Task: estimate the PBEsol+D3(BJ) result for the neutral Vac_La defect in orthorhombic BaLaNO (Pca2₁) (32-atom cell, from the pure elements) (remark: doubtful: it includes the strain energy of another functional's geometry).
Answer: energy of formation 8.72 eV

Q: What does GGA-PBEsol give for a neutral Se-on-S antisite (site 1 of 4) in Sn4S6SeTe (Cm) (24-atom cell, from the pure elements)?
A: The energy of formation is 0.11 eV.

Task: estimate the optB88-vdW result for the neutral Ptᵢ defect in monoclinic PtPd₃Se₈ (C2/m) (36-atom cell, from the pure elements) (remark: doubtful: it includes the strain energy of another functional's geometry).
Answer: energy of formation 1.03 eV

Task: estimate the GGA-PBEsol result for the neutral Pt_Pd defect in tetragonal FePtPdNi (I4̄m2) (32-atom cell, from the pure elements).
Answer: energy of formation -0.28 eV

Q: What does PET-OMAD-S (machine-learned potential) give for a neutral Sr interstitial in Sr3LaPd4 (P4/mmm) (32-atom cell, from the pure elements)?
A: The energy of formation is 2.86 eV.

Task: estimate the LDA result for the neutral Hg_P defect in rhombohedral Cs₄HgP₂ (R3̄m) (28-atom cell, from the pure elements) (remark: doubtful: it includes the strain energy of another functional's geometry).
Answer: energy of formation 1.19 eV

Task: estimate the GGA-PBEsol result for the neutral As_Sb defect (site 3 of 3) in orthorhombic InGa₃AsSb₃ (Pmm2) (32-atom cell, from the pure elements).
Answer: energy of formation -0.24 eV

Task: estimate the vdW-DF-cx result for a neutral W interstitial in HfWRuC (P-6m2) (32-atom cell, from the pure elements) (remark: doubtful: it includes the strain energy of another functional's geometry).
Answer: energy of formation 2.07 eV

Task: estimate the r²SCAN+D3(BJ)-ATM+SOC result for the neutral Vac_Cs defect (8-fold site) in triclinic Cs₂PSe₅ (P1̄) (32-atom cell, from the pure elements) (remark: doubtful: it includes the strain energy of another functional's geometry).
Answer: energy of formation 4.12 eV

Task: estimate the GGA-PBEsol result for a neutral Cu vacancy (next to 7 Au, 4 Cu and 1 Pt) in PtAu5Cu6 (Immm) (36-atom cell, from the pure elements).
Answer: energy of formation 0.74 eV

Task: estimate the WC result for the neutral Vac_Sr defect in rhombohedral SrZrN₂ (R3̄m) (52-atom cell, from the pure elements) (remark: doubtful: it includes the strain energy of another functional's geometry).
Answer: energy of formation 4.51 eV

Task: estimate the HSE result for the neutral Bᵢ defect in tetragonal Pd₂CuIn (P4/mmm) (32-atom cell, from the pure elements) (remark: doubtful: it includes the strain energy of another functional's geometry).
Answer: energy of formation 0.81 eV

Task: estimate the SevenNet-0 (machine-learned potential) result for the neutral Liᵢ defect in monoclinic TeSO₄ (Cc) (24-atom cell, from the pure elements).
Answer: energy of formation -2.17 eV

Task: estimate the MACE-MPA-0 (machine-learned potential) result for the neutral Vac_Ni defect (next to 8 Ni, 2 Ta and 2 Zn) in tetragonal TaNi₆Zn (P4/mmm) (32-atom cell, from the pure elements).
Answer: energy of formation 1.69 eV

Q: What does GGA-PBEsol give for the neutral Cd_Mg defect (site 1 of 3) in monoclinic Mg₃Cd₃S₄Te₂ (Pm) (48-atom cell, from the pure elements)?
A: The energy of formation is 1.34 eV.

Q: What does optB86b-vdW give for the neutral Vac_Sn defect in orthorhombic ZrSnS₃Se (Imm2) (24-atom cell, from the pure elements) (remark: doubtful: it includes the strain energy of another functional's geometry)?
A: The energy of formation is 2.89 eV.

Task: estimate the GGA-PBEsol result for the neutral P_As defect in hexagonal Eu₂Ag₂PAs (P6̄m2) (24-atom cell, from the pure elements).
Answer: energy of formation -0.08 eV

Task: estimate the GGA-PBEsol result for the neutral Ag_Ga defect in monoclinic AgGaSe₂O₈ (C2/m) (48-atom cell, from the pure elements).
Answer: energy of formation 5.13 eV

Q: What does SevenNet-l3i5 (machine-learned potential) give for a neutral Sc vacancy in Sc2Pt8As (P4/mmm) (33-atom cell, from the pure elements)?
A: The energy of formation is 4.76 eV.

Task: estimate the GGA-PBEsol result for a neutral Y vacancy in Y2Ni4AuAs3 (P-4m2) (30-atom cell, from the pure elements).
Answer: energy of formation 4.35 eV

Q: What does LDA give for the neutral Vac_Ga defect (site 1 of 3) in a sheet of InGa₃Se₄ (32-atom cell, from the pure elements) (remark: doubtful: it includes the strain energy of another functional's geometry)?
A: The energy of formation is 1.84 eV.

Q: What does SevenNet-0 (machine-learned potential) give for a neutral Ga-on-Zr antisite in Zr2GaSb3 (P-4m2) (24-atom cell, from the pure elements)?
A: The energy of formation is 2.07 eV.

Task: estimate the r²SCAN result for the neutral La_Zn defect in triclinic LaZnGa₃ (P1̄) (30-atom cell, from the pure elements).
Answer: energy of formation 0.15 eV

Q: What does GGA-PBEsol give for the neutral Ge_U defect in tetragonal UGeO₄ (I4₁/a) (24-atom cell, from the pure elements)?
A: The energy of formation is 5.07 eV.